Simulation summary

## Fm-3m Au(110) on Imma MgB7(010), lattice match 2
r2SCAN+rVV10 results
remark: this method failed a lab check: work of separation
work of separation: 3.02 J/m²